Computed values

When B2 Se4 Zn1 [Pban] (gap: G0W0, wavelength: 532, pitch: 239, height: 266) is calculated with Meep, on r2SCAN+rVV10 with the gap of G₀W₀@r2SCAN, the flat-lens zone efficiency at λ = 532 nm is 46 %.